Simulation summary

r2SCAN + SOC gives electrons in the conduction band of NaBa4CuO4(CO3)2 (I-42m) a Seebeck coefficient at 600 K (doping 1e+18 per cm³) of -646 μV/K, a Seebeck coefficient at 600 K (doping 1e+19 per cm³) of -447 μV/K, a Seebeck coefficient at 600 K (doping 1e+20 per cm³) of -249 μV/K and a Seebeck coefficient at 600 K (doping 1e+21 per cm³) of -64 μV/K.